Compound	System	Functional	Remark	Zn 2p3/2 core ionization energy (relative to the vacuum level of the surface with no adsorbate, calibrated using one experimental peak) [eV]
clean amorphous InGaZnO4	surface Zn atom (bonded to 3 O, and to Cl of the adsorbate; 0.8 Å below the adsorbate-free surface's top heavy atom; one of 2 alike) beside reacted Cl2 (split into Cl (on Zn) and Cl (on O and Zn)), at a coverage of 0.86/nm²	r²SCAN ΔSCF on r²SCAN+rVV10 geometries	its lab check passed, but had no case like this; one small patch, and a learned potential made the glass; its calibration, in a metal, may not carry over; other products may be lower	1028.00